First-principles data

Calculations on Ag<sub>2</sub>SnBi (P3m1, no. 156) with SevenNet-l3i5 (machine-learned potential) yield a volume of 24.9 Å³ per atom.